Task: estimate the AM05 result for Sr3CaS3O in Amm2.
Answer: harmonic mean of the directional hole effective masses 0.797 m_0 and enthalpy of mixing ΔH_mix from the Cmmm end members Sr3CaO4 and Sr3CaS4 103.0 meV atom⁻¹